At the RPA@r2SCAN level, Ta2WSiC4 (P3m1) shows an E_f of 0.18 eV per atom. At the hybrid DFT (HSE06) level, the titanium molybdenum aluminum carbide TiMo4AlC2 (P-6m2) shows a DOS within ~0.2 eV of EF of 0.361 states/eV per atom. At the DFT (r2SCAN) level, Mg2YN (R-3m) shows a ρ_calc of 3.288 g/cm3, a mean distance to the closest neighbouring atom of 2.435 Å, a lattice parameter a of 3.277 Å, a cell parameter along the c axis of 24.68 Å and an average nearest-neighbor distance at the 12-coordinate Y site of 3.447 Å. At the AM05 level, Ga2Al3P4As (Imm2) (at 2 GPa) shows a theoretical direct band gap of 1.473 eV. According to DD-RSH-CAM, the sodium silver bromide NaAg4Br5 (I4/mmm) (-0.8% biaxial strain in the (001) plane) has a theoretical electronic band gap of 3.32 eV. At the DFT-PBEsol level, the magnesium mercury telluride Mg3Hg2Te5 (R3m) (at 4 GPa) shows a cell volume per atom of 31.0 A^3/atom. According to DFT-PBEsol, the yttrium gallium nitride Y2Ga3N5 (Imm2) has a ρ_calc of 6.016 g/cm3, a mean distance to the closest neighbouring atom of 2.021 Å, a lattice parameter a of 3.426 Å, a unit-cell parameter b of 19.82 Å, a cell parameter along the c axis of 3.715 Å and an average nearest-neighbor distance at the 4-coordinate Y site of 2.323 Å. At the SCAN level, intermetallic Mg3Sc3Zn2Al (P-62m) shows a cell volume per atom of 20.0 A^3/atom.